DFT results

the gas-phase dissociative electron attachment e⁻ + Al(vinyl)Cl2 → Al(vinyl)Cl + Cl⁻ by r2SCAN-D4//ωB97X-D3(BJ) (remark: not checked against measurements) -> thermochemical onset at 0 K 1.47 eV
gas-phase dissociative electron attachment e⁻ + SnH(OMe)3 → SnH(OMe)2⁻ + OCH3 by PBE0-D3(BJ)//ωB97X-D3(BJ) (remark: not checked against measurements) -> thermochemical onset at 0 K 0.55 eV
the gas-phase ion-pair formation e⁻ + SiCl2(OH) → SiCl2⁺ + OH⁻ + e⁻ by B2GP-PLYP-D3(BJ)//ωB97X-D3(BJ) (remark: not checked against measurements) -> thermochemical onset at 0 K 11.34 eV
gas-phase dissociative electron attachment e⁻ + GaMe2(SMe) → GaMe2 + SMe⁻ by PBE0-D3(BJ)//ωB97X-D3(BJ) (remark: not checked against measurements) -> thermochemical onset at 0 K 1.82 eV
the gas-phase dissociative ionization e⁻ + TeO(OH) → TeO⁺ + OH + 2 e⁻ by ωB97M-V//ωB97X-D3(BJ) (remark: not checked against measurements) -> thermochemical onset at 0 K 12.07 eV
gas-phase dissociative electron attachment e⁻ + Al(acac)3 → Al(acac)2 + acac⁻, acac: acetylacetonato by PBE0-D3(BJ)//ωB97X-D3(BJ) (remark: not checked against measurements) -> thermochemical onset at 0 K 1.61 eV
gas-phase dissociative ionization e⁻ + GeH3(vinyl) → GeH2(vinyl)⁺ + H + 2 e⁻ by ωB97M-V//ωB97X-D3(BJ) (remark: not checked against measurements) -> thermochemical onset at 0 K 10.57 eV
gas-phase dissociative electron attachment e⁻ + MnMe(CO) → Mn(CO) + CH3⁻ by ωB97M-V//ωB97X-D3(BJ) (remark: not checked against measurements; a structure keeps a stray imaginary mode; a ligand is only loosely held, with no true bond) -> thermochemical onset at 0 K 1.87 eV
the gas-phase dissociative ionization e⁻ + C2F5Cl → C2F5 + Cl⁺ + 2 e⁻, parent molecule: chloropentafluoroethane by PBE0-D3(BJ)//ωB97X-D3(BJ) -> thermochemical onset at 0 K 16.49 eV
the gas-phase dissociative electron attachment e⁻ + AlCl2(OH) → AlCl2 + OH⁻ by CCSD(T)//ωB97X-D3(BJ) (remark: not checked against measurements) -> thermochemical onset at 0 K 3.70 eV
the gas-phase dissociative ionization e⁻ + PI → P⁺ + I + 2 e⁻ by CCSD(T)//ωB97X-D3(BJ) (remark: not checked against measurements) -> thermochemical onset at 0 K 12.50 eV
gas-phase dissociative ionization e⁻ + SiMe2(NEt2) → SiMe2 + NEt2⁺ (rearranged) + 2 e⁻ by PBE0-D3(BJ)//ωB97X-D3(BJ) (remark: not checked against measurements) -> thermochemical onset at 0 K 8.09 eV
the gas-phase dissociative electron attachment e⁻ + TaCl2(OH) → TaCl2 + OH⁻ by r2SCAN-D4//ωB97X-D3(BJ) (remark: not checked against measurements; a ground state's spin is unsure) -> thermochemical onset at 0 K 3.77 eV
gas-phase electron-impact dissociative ionization e + GeF<sub>4</sub>(OH<sub>2</sub>) → GeF<sub>4</sub>⁺ + H<sub>2</sub>O + 2e by B2GP-PLYP-D3(BJ)//ωB97X-D3(BJ) (remark: not checked against measurements) -> thermochemical onset at 0 K 15.19 eV
electron-impact cracking of SeOCl gas to SeO⁺ + Cl + 2e⁻ by B2GP-PLYP-D3(BJ)//ωB97X-D3(BJ) (remark: not checked against measurements) -> thermochemical onset at 0 K 12.03 eV
the gas-phase dissociative ionization e⁻ + MeOH → CH2OH + H⁺ + 2 e⁻, parent molecule: methanol by ωB97M-V//ωB97X-D3(BJ) -> thermochemical onset at 0 K 17.50 eV